DFT results

B₄AlSbP₂As₂ (No. 44) by r2SCAN meta-GGA → mean distance from Sb to its 2 nearest neighbours 2.391 Å
ZnMgSr₄Sb₃As (No. 8) by HSE06 hybrid DFT → mean distance from Sb to its 2 nearest neighbours 2.878 Å, mean distance from As to its 2 nearest neighbours 2.681 Å